| formula | space group | system | functional | remark | result |
|---|---|---|---|---|---|
| Zr₂Ta₂MoC₅ | No. 8 | B atom occupying a C lattice site (next to 6 Ta), 1 in 15 | HSE06 | - | energy of substitution -0.05 eV |
| Hf₄ZrTiN₂ | No. 12 | - | r2SCAN | - | ρ_calc 10.83 g/cm3; average nearest-neighbor distance 2.170 Å; mean bond length at the Ti site for 2-fold coordination 2.074 Å; mean bond length at the Zr site for 2-fold coordination 2.248 Å |
| Ti₃Mo | No. 74 | - | EAM (force field) | doubtful | minimum optical phonon frequency ω_min at the Γ point (imaginary modes negative) 73.18 cm-1 |
| Zr₃S₂Te₄ | No. 156 | Hf atom occupying a Zr lattice site (site 2 of 3), 1 in 12 | SevenNet-l3i5 (machine-learned potential) | doubtful: it includes the strain energy of another functional's geometry | energy of substitution 0.18 eV |
| pyrite-type PbO₂(001) surface | - | 5.4 Å film | r2SCAN | - | electron affinity (EA) 6.80 eV |
| Ga4TeSe3 | P21/m | neutral Ga interstitial, 32-atom cell | HSE06+D3(BJ) | - | theoretical largest spacing between adjacent energy levels near the Fermi level 1.309 eV; theoretical HOMO-LUMO gap 0.000 eV |
| beta-BeO | - | Se atom occupying a Be lattice site, 1 in 16 | HSE06 | - | unit-cell parameter a 4.748 Å; c 2.710 Å; average of the 4 shortest interatomic distances from the doping site 2.115 Å; volumetric strain based on volume per atom 7.662 % |
| Nb5In | P4/mmm | - | r2SCAN+SOC | - | V/N 18.6 Å³/atom |
| BaCo2O3 | P2/m | - | HISS | - | maximum local spin moment 0.928 μ_B |
| Hf3S2SeTe3 | - | neutral Se vacancy in a sheet, 36-atom cell | HSE06 | doubtful: the k-mesh, or the interpolation on it, may be too coarse | electron affinity (EA) 4.39 eV |
| Sr₂RuAgO₆ | No. 146 | - | PBEsol+DMFT | - | maximum PM-phase persistent d-shell moment 0.947 μ_B; largest equal-time local magnetic moment of any d shell 1.904 μ_B |
| Pb3SnSe4 | I4/mmm | - | r2SCAN | - | unit-cell parameter a 6.140 Å; c 12.29 Å; ρ_calc 7.571 g/cm3; average nearest-neighbor distance 3.054 Å; minimum nearest-neighbour distance 3.028 Å |